LAK gives AuNi₂Sn₄ (R3̄m) (remark: not checked against measurements) a ballistic conductance per unit area across the (0001) plane of 0.370 ×10¹⁵ S/m², a ballistic conductance per unit area across the (101̄0) plane of 0.623 ×10¹⁵ S/m², a ballistic conductance per unit area across the (112̄0) plane of 0.602 ×10¹⁵ S/m², a ballistic conductance per unit area across the (101̄1) plane of 0.621 ×10¹⁵ S/m² and a mean ballistic G/A, averaged over all planes of 0.529 ×10¹⁵ S/m².
DFT-PBEsol gives B₆Nb₅ (Cmmm) (cell chosen so that a < b) (remark: not checked against measurements) a ballistic conductance per unit area across the (111) plane of 0.593 ×10¹⁵ S/m² and a mean ballistic G/A, averaged over all planes of 0.608 ×10¹⁵ S/m².